First-principles data

YbSn<sub>3</sub> (Pm-3m, #221) by r2SCAN meta-GGA -> reflectance at a wavelength of 450 nm 77 %, reflectance at a wavelength of 550 nm 81 %, reflectance at a wavelength of 633 nm 78 %, reflectance at a wavelength of 650 nm 79 %